{"compound": "dehydrated a-SiO2 surface carrying free OH groups (1.4 per nm²) alongside strained, exposed Si atoms", "system": "C atom (bonded to 3 H and C; one of 3 alike) of intact adsorbed tBuCOOH, surface coverage 0.69 nm⁻²", "method": "r²SCAN+rVV10", "remark": "one small patch, and a learned potential made the glass; the surface is metastable, as it has a lower form; at best metastable, as a reacted form is lower", "length of the C–H bond [Å]": 1.09, "C-C bond distance [Å]": 1.53, "Δz above the uppermost heavy atom of the adsorbate-free surface [Å]": 2.7}